Simulation summary

1. C13H13NOS in Pc: HSE06 computed energy band gap 4.33 eV
2. YCu2ScO4 in P-3m1: HSE06 computed direct band gap 3.83 eV, computed band gap including spin-orbit coupling 3.72 eV
3. monoclinic Ba₂NpCl₈ in #12: r²SCAN+rVV10 m*_DOS (electrons) 7.6 m_0, electron effective density of states (Nc) at 300 K 5.3e+20 cm⁻³, energy separation to the next conduction band of the same spin 0.02 eV, energy offset to the CBM of the other spin channel 1.03 eV, effective mass of holes 25 m_0, density of states effective mass of holes 12 m_0
4. trigonal KBaCrCl₆ in #163: r²SCAN+U+rVV10 VB effective density of states at 300 K 9.9e+20 cm⁻³, spacing between the uppermost valence band and the next one of like spin 0.00 eV, energy separation between the spin-up and spin-down valence-band maxima 0.00 eV
5. triclinic C₂₈H₂₉NO₅ in #1: HSE06 computed energy band gap 4.28 eV
6. monoclinic K₂Sc₂PaS₆ in #12: r²SCAN+rVV10 principal component of the electric field gradient at the potassium site -2.04 ×10²¹ V/m², EFG asymmetry parameter η at the K site 0.01, magnitude of CQ(K) 2.97 MHz, highest K NQR frequency 1.49 MHz, principal component of the electric field gradient at the scandium site 0.53 ×10²¹ V/m², EFG asymmetry parameter η at the Sc site 0.36
7. Ba2AmRuO6 in Fm-3m: r2SCAN unsigned on-site spin magnetic moment (Am, w/ SOC) 4.59 Bohr magnetons, unsigned on-site spin magnetic moment (Ru, w/ SOC) 1.26 Bohr magnetons, total ms (with SOC) 2.85 μB per formula unit
8. CaIrAlSi2 in I-4m2: r2SCAN principal component of the electric field gradient at the calcium site -0.33 ×10²¹ V/m², EFG asymmetry parameter η at the Ca site 0.00, magnitude of CQ(Ca) 0.324 MHz, highest Ca NQR frequency 0.069 MHz, principal component of the electric field gradient at the aluminum site 0.00 ×10²¹ V/m², principal component of the electric field gradient at the silicon site 1.11 ×10²¹ V/m²